Simulation summary

NaGdGe38Se8S32 (space group P-1) by LAK → theoretical energy gap at the LAK level 0.61 eV